Calculated properties

| crystal | space group | case | method | remark | result |
|---|---|---|---|---|---|
| monoclinic aluminum monotelluride (AlTe) | C2/m | - | r2SCAN+D3(BJ) | - | mean spacing of the layers 7.797 Å |
| monoclinic In₂Sn | C2/m | (0 0 1) facet, d_slab = 13.0 Å | DFT-PBEsol | doubtful | density of states within about 0.2 eV of the Fermi level 0.468 states/eV per atom |
| orthorhombic Co₂Y₂Zr | Immm | - | PBEsol+DMFT | - | largest lasting moment of a d shell in the paramagnet 0.119 μB; largest instantaneous moment of a d shell 1.427 μB; mass enhancement of the quasiparticles 1.160 |
| tetragonal AuGa₂Pd₂ | P4/mbm | - | r2SCAN+SOC | - | density of states within about 0.4 eV of the Fermi level 0.289 states/eV per atom |
| trigonal C₃Hf₂V | P3̄m1 | (101̄0) facet, d_slab = 5.5 Å | DFT-HSE06 | - | work function 3.3 eV |
| In2Al2NP3 | Pmm2 | C substituting for P (site 1 of 2), 1 in 12 | DFT-PBEsol | doubtful: the moment doesn't fit the electron count, so bands are partly filled on this k-mesh | net spin moment of the cell 0.564 μB; largest spin moment on one atom 0.074 μB |
| orthorhombic Sn₄Zn | Ccce | (1 1 0) facet, d_slab = 11.3 Å | DFT-r2SCAN | - | surface energy 0.3 J/m2 |
| trigonal AsPt | P3̄m1 | neutral vacant Pt site, 36-atom supercell, As-rich conditions | DFT-HSE06 | doubtful: it includes the strain energy of another functional's geometry | formation energy 2.0 eV |
| monoclinic PbSe₆Sn₅ | C2/m | (0 1 0) facet, d_slab = 12.7 Å | DFT-HSE06 | doubtful: it includes the strain energy of another functional's geometry | surface energy 0.2 J/m2 |
| monoclinic V₄W₅ | C2/m | (0 1 0) facet, d_slab = 4.3 Å | DFT-HSE06 | - | density of states within about 0.2 eV of the Fermi level 0.959 states/eV per atom |
| orthorhombic CdHgS₂ | Pmc2₁ | (0 1 0) facet, d_slab = 14.3 Å | vdW-DF3-opt2 | - | ionization potential 6.0 eV |
| monoclinic Ge₃Hg₄SnSr₆ | C2 | - | PET-MAD-S 1.6 (machine-learned potential) | - | bulk modulus 37 GPa |
| orthorhombic CaO₄Ti₂ | Cmcm | P at the Ti position, with 12.5% phosphorus | DFT-HSE06 | - | density of states within about 0.4 eV of the Fermi level 0.122 states/eV per atom |
| AlB2-type zirconium diboride | - | Ga at the Zr position, site fraction 1/8 | LDA (VWN) | - | density of states within about 0.4 eV of the Fermi level 0.111 states/eV per atom |
| tetragonal silver tantalate | - | (1 0 0) facet, d_slab = 11.0 Å | DFT-PBEsol | - | computed smallest direct gap 2.296 eV |
| orthorhombic Mo₂Se₈TiW | Imm2 | neutral vacant Se site (site 4 of 4), 24-atom host supercell | DFT-r2SCAN | - | density of states within about 0.4 eV of the Fermi level 0.198 states/eV per atom |
| monoclinic FeSc₂Si₂ | C2/m | (0 1 0) facet, d_slab = 5.9 Å | PBEsol+DMFT | - | computed band gap 0.0 eV |
| tetragonal Al₂GaZr | P4/mmm | Sc at the Zr position, site fraction 1/8 | DFT-PBEsol | - | substitution energy -0.1 eV |
| triclinic BrCl₃CuFe | P1 | - | DFT-PBEsol | - | lattice constant a 5.478 Å; lattice constant b 5.549 Å; lattice constant c 6.360 Å |
| A15 IrV₃ | - | Ge at the Ir position, site fraction 1/8 | DFT-HSE06 | - | substitution energy 1.3 eV |
| monoclinic Ag₃Pt₂ | P2/m | neutral vacant Ag site (site 3 of 3), 30-atom supercell, Pt-rich conditions | DFT-HSE06 | doubtful: it includes the strain energy of another functional's geometry | formation energy 1.0 eV |
| tetragonal MgPd₃ScY | I4/mmm | - | DFT-PBEsol | - | volume 18 Å³/atom |
| hexagonal thallium cobalt trichloride (TlCoCl₃) | P6₃/mmc | (101̄0) facet, d_slab = 5.9 Å | DFT-r2SCAN | - | mean distance to the nearest neighbour 2.566 Å; distance between the film's outermost nuclei 3.790 Å; shortest distance between two atoms 2.404 Å |
| orthorhombic Al₆Co₃Ni₂Rh | Fmmm | - | DFT (LDA) | - | density of states within about 0.4 eV of the Fermi level 0.560 states/eV per atom; largest spin moment on one atom 0.001 μB |